First-principles data

With r2SCAN+rVV10 with HSE06 band edges, we obtain for the Zn vacancy (V_Zn) in Cd3ZnSe4 (space group P-43m) (at the allowed chemical potentials that minimize its formation energy) a formation energy with Fermi level in mid gap of 1.68 eV. With hybrid DFT (HSE06), we obtain for the (20-1) surface of α-CoV2O6 (space group C2/m) (ending in O over V, from the bulk band edges) an ionization potential of 9.2 eV. Calculations on N on Sb's site in Sr5Al2Sb6 (space group Pnma) (site 8d at 0.17 0.56 0.17, in the growth that favours it most) with r2SCAN+rVV10 with HSE06 band edges yield a formation energy with Fermi level at valence band top (charge 0) of 2.88 eV, a formation energy with Fermi level at valence band top (charge -1) of 4.23 eV and a formation energy with Fermi level at valence band top (charge -2) of 5.70 eV. Calculations on a H interstitial defect (H_i) in La2WO6 (space group Pmn21) (at the allowed chemical potentials that minimize its formation energy) with r2SCAN with HSE06 band edges yield a formation energy with Fermi level in mid gap of -0.04 eV. With r2SCAN+rVV10 with HSE06 band edges, we obtain for F on Te's site in BiIn3Te6 (space group P21/m) (site 2e at 0.21 0.25 0.57) (remark: further charges may be stable) a transition level above valence band (+1/-1) of 0.22 eV and a transition level below conduction band (+1/-1) of 0.02 eV. Calculations on a (10-14) slab of TlGdTe2 (space group R-3m) (outermost layer Te, subsurface TlGd, from the bulk band edges) with r2SCAN+rVV10 yield an electron affinity of 3.2 eV. Calculations on a (010) slab of EuSn (space group Cmcm) (outermost layer Eu, subsurface Sn) with DFT (r2SCAN) yield an outer atoms move out from slab middle (Eu) of -0.10 Å. With r2SCAN with HSE06 band edges, we obtain for antisite Si on the N sublattice (Si_N) in Ca5Si2N6 (space group C2/m) (4i site, fractional coordinates 0.39, 0, 0.58, growth regime where this defect forms most readily) a formation energy with Fermi level in mid gap of 2.38 eV. With hybrid DFT (HSE06), we obtain for the C vacancy (V_C) in C12H12CdCl2N2O2 (space group P-1) (site multiplicity 2, Wyckoff letter i, coordinates 0.41, 0.83, 0.52) a transition level above valence band (+1/0) of 0.14 eV and a transition level below conduction band (+1/0) of 3.51 eV. Calculations on Li at the Ca position (Li_Ca) in CaGa2S4 (calcium thiogallate) (space group Fddd) (8b lattice site, (x, y, z) = (0.12, 0.12, 0.62), growth limit where this defect forms most easily) with r2SCAN with HSE06 band edges (remark: further charges may be stable) yield a formation energy with Fermi level at valence band top (charge +1) of 1.98 eV, a formation energy with Fermi level at valence band top (charge 0) of 1.67 eV and a formation energy with Fermi level at valence band top (charge -1) of 2.25 eV. With hybrid DFT (HSE06), we obtain for a (11-1) slab of Zn2Si2SbAs3 (space group C2) (outermost layer ZnSiSbAs, subsurface ZnAs, from the bulk band edges) an ionization potential of 5.2 eV. Calculations on a (110) slab of FeCo3 (space group P4/mmm) (outermost layer FeCo3, subsurface FeCo3) with DFT (r2SCAN) yield an outer atoms move out from slab middle (Fe) of 0.02 Å and an outer atoms move out from slab middle (Co) of -0.06 Å. With r2SCAN with HSE06 band edges, we obtain for Sr vacancy in Sr2Al6O11 (space group Pnnm) (site 4g at 0.04 0.15 0) (remark: further charges may be stable) a transition level above valence band (-1/-2) of 1.73 eV and a transition level below conduction band (-1/-2) of 4.20 eV. Calculations on Ga on Hg's site in AgHg2GaS4 (space group I-42m) with r2SCAN with HSE06 band edges yield a transition level above valence band (+1/0) of 1.18 eV and a transition level below conduction band (+1/0) of 0.01 eV. With DFT (r2SCAN), we obtain for a (001) slab of Cu2MgSiSe2S2 (space group C2) (outermost layer half a layer of Mg, subsurface Se) a surface energy of 0.6 J/m². With hybrid DFT (HSE06), we obtain for a H interstitial defect (H_i) in Pa3Rh3Sb4 (space group I-43d) a transition level above valence band (+1/0) of 0.50 eV and a transition level below conduction band (+1/0) of 0.41 eV.